First-principles data

crystal, space group, theory, remark, formation energy [eV per atom]
cubic BiCoZr, "F-43m, #216", WC, -, -0.52
trigonal Co2NiSi6, "P-3m1, #164", SevenNet-l3i5 (machine-learned potential), -, -0.47
La3Sn, Pm-3m, MACE-MPA-0 (machine-learned potential), -, -0.50
monoclinic BaSb2, "P21/m, #11", r2SCAN, doubtful: it includes the strain energy of another functional's geometry, -0.85
rhombohedral ordered Ga0.5In0.5N, "R-3m, #166", PET-OMat-S (machine-learned potential), -, 0.16
hexagonal SnMo3S8, "P-6m2, #187", r²SCAN+rVV10, -, -0.78
hexagonal NbHfC2, "P-6m2, #187", PBE, -, -0.18
rhombohedral AuLi2, "R3m, #160", PBE, -, -0.27
hexagonal AlZr4N3, "P63/mmc, #194", LAK, doubtful: it includes the strain energy of another functional's geometry, -1.50
Ni3AgAl4, Cmmm, PET-OMat-S (machine-learned potential), -, -0.49
rhombohedral MnPd2Co2, "R3m, #160", PET-OMat-S (machine-learned potential), -, 0.05
orthorhombic LaLuO3 (lanthanum lutetium oxide), "Pnma, #62", PBE, -, -3.58
monoclinic ordered MgSn0.5Si0.5O3, "Cc, #9", PBEsol, -, -2.44
hexagonal WTa2CN2, "P-6m2, #187", PBEsol, -, -0.77
monoclinic Nb2LuLaO8, "C2, #5", SevenNet-l3i5 (machine-learned potential), -, -3.09
Sc4YAlN6, C2/m, PBE, -, -1.63
orthorhombic ordered AlP0.375As0.625, "Amm2, #38", PET-OMat-S (machine-learned potential), -, -0.53
orthorhombic WCdMg2Se6, "Imm2, #44", LDA, -, -0.37
monoclinic ordered CuGaS0.5Se1.5, "C2, #5", PET-OMAD-S (machine-learned potential), -, -0.49
Sm3Co4Sn2As2, Immm, PBE, -, -0.56
Mo2S3Te, Imm2, PET-OMat-S (machine-learned potential), doubtful: it includes the strain energy of another functional's geometry, -0.69
tetragonal ordered Sn0.5Ge0.5Se2, "I-4, #82", MACE-MPA-0 (machine-learned potential), -, -0.29
TiTaGeSi3, C222, PBEsol, -, -0.56
ZnGa2S4, Ama2, PBEsol, -, -0.74
orthorhombic Al3Cu2Ir, "Fmm2, #42", PBE, doubtful: it includes the strain energy of another functional's geometry, -0.25
orthorhombic PbGeO4, "Cmmm, #65", LDA, -, -1.55
ScSi2NbO8, I-4m2, RPBE, doubtful: it includes the strain energy of another functional's geometry, -2.65
rhombohedral ScLaB2Te6, "R-3, #148", MACE-MPA-0 (machine-learned potential), doubtful: it relaxed to a cell whose proportions differ from the given one's by over 8%, -0.42
monoclinic PbHfSi4N8, "Pm, #6", r²SCAN+rVV10, doubtful: it includes the strain energy of another functional's geometry, -0.84
trigonal GeSc4Te7, "P-3m1, #164", vdW-DF-cx, doubtful: it includes the strain energy of another functional's geometry, -1.04
triclinic ordered In0.25Al0.5Ga0.25As0.75Sb0.25, "P1, #1", vdW-DF-cx, doubtful: it includes the strain energy of another functional's geometry, -0.29
orthorhombic PtIr, "Cmmm, #65", r2SCAN, -, 0.22